Simulation summary

1. OsSi [Pm-3m], free-standing 0.21 nm thick (110) film, 1 atomic layer: PBEsol on rescaled r²SCAN geometries (remark: not checked against measurements) energy per atom relative to the bulk crystal at 0 K 1.874 eV/atom, (E − E_bulk)/A at 0 K (A the nominal surface area) 2.46 J/m^2
2. Al3Ni2 [P-3m1, trigonal], freestanding nanowire (growth direction [2-1-10], diameter 1.15 nm), 31 atoms per unit cell, composition Al19Ni12: RPBE on rescaled r²SCAN geometries (remark: not checked against measurements) E − E_bulk per atom (0 K, μ of excess atoms set to that of metallic Al) 0.543 eV/atom, excess energy normalised by nominal surface area (T = 0 K, extra atoms referred to aluminum metal) 1.80 J/m^2
3. Ni (nickel) [Fm-3m, cubic], freestanding nanowire (growth direction [110], diameter 0.61 nm), 7 atoms per unit cell: r²SCAN on rescaled PBEsol geometries (remark: not checked against measurements) energy per atom relative to the bulk crystal at 0 K 1.112 eV/atom, (E − E_bulk)/A at 0 K (A the nominal surface area) 2.61 J/m^2
4. Au (gold) [Fm-3m, cubic], freestanding 5 nm (111) film, thickness of 21 atomic planes: r2SCAN (remark: not checked against measurements) energy per atom relative to the bulk crystal at 0 K 0.038 eV/atom, (E − E_bulk)/A at 0 K (A the nominal surface area) 0.86 J/m^2
5. TiSi2 (titanium disilicide) [Cmcm, orthorhombic], freestanding nanowire (growth direction [001], diameter 0.45 nm), 4 atoms per unit cell, composition TiSi3: RPBE on rescaled r²SCAN geometries (remark: not checked against measurements; partly reconstructed from the ideal cut) energy per atom relative to the bulk crystal at 0 K (excess atoms referenced to diamond-structure Si) 1.517 eV/atom, E_excess/A_nominal at 0 K (surplus atoms vs. diamond Si) 1.89 J/m^2
6. Ti (titanium) [P6_3/mmc, hexagonal], freestanding nanowire (growth direction [10-10], diameter 1.02 nm), 24 atoms per unit cell: RPBE on rescaled r²SCAN geometries (remark: not checked against measurements) energy per atom relative to the bulk crystal at 0 K 0.816 eV/atom, (E − E_bulk)/A at 0 K (A the nominal surface area) 1.89 J/m^2
7. Al (aluminum) [Fm-3m, cubic], freestanding nanowire (growth direction [111], diameter 2.41 nm), 199 atoms per unit cell: RPBE on rescaled r²SCAN geometries (remark: not checked against measurements) energy per atom relative to the bulk crystal at 0 K 0.156 eV/atom, (E − E_bulk)/A at 0 K (A the nominal surface area) 0.91 J/m^2
8. AlOs [Pm-3m, cubic], freestanding 0.42 nm (110) film, thickness of 2 atomic planes: PBEsol on rescaled r²SCAN geometries (remark: not checked against measurements) energy per atom relative to the bulk crystal at 0 K 1.055 eV/atom, (E − E_bulk)/A at 0 K (A the nominal surface area) 2.66 J/m^2
9. AuAl2 (purple plague) [Fm-3m, cubic], freestanding nanowire (growth direction [100], diameter 0.96 nm), 24 atoms per unit cell, composition Al16Au8: r2SCAN (remark: not checked against measurements) energy per atom relative to the bulk crystal at 0 K 0.705 eV/atom, (E − E_bulk)/A at 0 K (A the nominal surface area) 1.50 J/m^2
10. Al3Ir [P6_3/mmc, hexagonal], freestanding nanowire (growth direction [2-1-10], diameter 0.95 nm), 20 atoms per unit cell, composition Al15Ir5: PBEsol on rescaled r²SCAN geometries (remark: not checked against measurements) energy per atom relative to the bulk crystal at 0 K 0.689 eV/atom, (E − E_bulk)/A at 0 K (A the nominal surface area) 1.72 J/m^2
11. NbSi2 (niobium disilicide) [P6_222, hexagonal], freestanding 2.2 nm (0001) film, thickness of 10 atomic planes: PBEsol on rescaled r²SCAN geometries (remark: not checked against measurements) energy per atom relative to the bulk crystal at 0 K 0.207 eV/atom, (E − E_bulk)/A at 0 K (A the nominal surface area) 2.51 J/m^2